Simulation summary

Task: estimate the DFT-r2SCAN result for N adatom on bcc W(110), one per surface cell (surface area per cell: 114 Å²).
Answer: average W–N bond length between deposited atoms and the substrate 2.02 Å